NiAs-type SnCu (P63/mmc) / PBE+SOC / density of states within about 0.2 eV of the Fermi level: 0.330 states/eV per atom / mean Fermi velocity: 10.82 10⁵ m/s
lithium osmate (LiOsO$_{3}$) (R$\bar{3}$c, No. 167), -3% equibiaxial strain in (0001) / GGA-PBEsol / density of states within about 0.2 eV of the Fermi level: 0.573 states/eV per atom / energy relative to the unstrained cell: 16.94 meV/atom / mean in-plane stress, positive in tension: -9.185 GPa
Ta$_{4}$Al$_{3}$Ru (Im$\bar{3}$m, No. 229), in the unit cell of Sc$_{4}$Al$_{3}$Ru / GGA-PBEsol / density of states within about 0.2 eV of the Fermi level: 1.138 states/eV per atom / elastic constant C11: 51.20 GPa / elastic constant C12: 142.1 GPa / elastic constant C44: 17.99 GPa
ordered W$_{0.5}$Mo$_{0.5}$N (P$\bar{6}$m2, No. 187), in the unit cell of TaMoN$_{2}$ / RPBE / density of states within about 0.2 eV of the Fermi level: 0.601 states/eV per atom
LaFeTi$_{2}$O$_{6}$ (I$\bar{4}$2m, No. 121), in the unit cell of LaFeSc$_{2}$O$_{6}$ / GGA-PBEsol / density of states within about 0.2 eV of the Fermi level: 0.545 states/eV per atom / spin polarisation near the Fermi level: -64.05 % / largest spin moment on one atom: 3.389 μB
LaSbTe (P4/nmm, No. 129), (110)-plane biaxial strain: +1.6%, cell clamped out of plane / GGA-PBE (remark: doubtful) / density of states within about 0.2 eV of the Fermi level: 0.227 states/eV per atom
ordered Zr$_{0.5}$Ti$_{0.5}$Ge (Amm2, No. 38), -1.5% uniaxial deformation along [100] / AM05 / density of states within about 0.2 eV of the Fermi level: 0.457 states/eV per atom
W$_{3}$Pt (Pm$\bar{3}$m, No. 221) / LDA / density of states within about 0.2 eV of the Fermi level: 0.727 states/eV per atom / mean Fermi velocity: 6.519 10⁵ m/s / shear modulus (Hill average): 139.2 GPa / Young's modulus (Hill average): 368.4 GPa / elastic constant C11: 448.5 GPa / elastic constant C12: 295.3 GPa
Ti$_{2}$CO (R$\bar{3}$m, No. 166) / GGA-PBE / density of states within about 0.2 eV of the Fermi level: 0.438 states/eV per atom / mean Fermi velocity: 4.436 10⁵ m/s
elemental tin (Sn) (Ia$\bar{3}$, No. 206) / r²SCAN / density of states within about 0.2 eV of the Fermi level: 0.238 states/eV per atom
BaSrCd4Sb4 (P2/m), on the lattice of BaCaCd4Sb4 / LDA / density of states within about 0.2 eV of the Fermi level: 0.043 states/eV per atom
MoSi2-type Hf$_{2}$Cu, -1.2% uniaxial deformation along [001] / GGA-PBEsol / density of states within about 0.2 eV of the Fermi level: 0.505 states/eV per atom / mean Fermi velocity: 4.074 10⁵ m/s / energy relative to the unstrained cell: 0.963 meV/atom / uniaxial stress, positive in tension: -1.230 GPa
AgCuPdSn (F$\bar{4}$3m, No. 216), in the unit cell of AgCuNiSn / GGA-PBEsol / density of states within about 0.2 eV of the Fermi level: 0.295 states/eV per atom / mean Fermi velocity: 11.14 10⁵ m/s
TiAl3-type NbGa$_{3}$ / AM05 / density of states within about 0.2 eV of the Fermi level: 0.168 states/eV per atom
MgTl$_{2}$C$_{2}$ (P$\bar{3}$m1, No. 164) / LDA / density of states within about 0.2 eV of the Fermi level: 0.414 states/eV per atom
Zr$_{2}$NC (R$\bar{3}$m, No. 166) / LDA / density of states within about 0.2 eV of the Fermi level: 0.248 states/eV per atom / mean Fermi velocity: 8.231 10⁵ m/s